{"formula": "initially unpassivated molybdenum (100) surface with sulfur adsorbed to an areal density of 1.3 atoms/nm²", "case": "simulation cell with a 0.79 nm² cross-section parallel to the surface", "xc": "r2SCAN+rVV10", "remark": "a rebuilt layer, which a real surface needn't reach; from a provisional projection; r2SCAN+rVV10's magnetism here may be an artefact", "avg. ICOHP (Mo–Mo back bonds, intact), before modification, surface Mo binding 1 added S [eV]": -2.16, "mean ICOHP per intact Mo–Mo back bond in the modified surface, surface Mo carrying 1 added S [eV]": -1.83}